With HISS, we obtain for V_O + N near the interface of a-Al₂O₃ on a-InGaZnO₄ (2.5 Å into the amorphous InGaZnO4 from interface 2) (remark: one site in one model; the glass itself may hold the carrier; the defect moves or rebonds away from this site; includes a wider rearrangement of the stack; an unsure charge correction; the same calculation in HSE06 missed its lab check) an E(+4/-1) − EV, with EV of amorphous InGaZnO₄ of 2.65 eV.

With RPBE ΔSCF on r²SCAN+rVV10 geometries, we obtain for a surface N atom (bonded to H and 3 Ti, and to Al of the adsorbate; donating an H bond to N; 0.2 Å above the adsorbate-free surface's top heavy atom) beside intact adsorbed AlMe3 on TiN(111) with a complete NH monolayer at the would-be N positions (coverage 1.08 per nm²) (remark: its lab check passed, but had no case like this; an idealized termination) a binding energy of the N 1s photoemission line (zero at the Fermi level, calibrated using one measured line) of 396.89 eV and a N 1s BE shift from the substrate signal of -0.33 eV.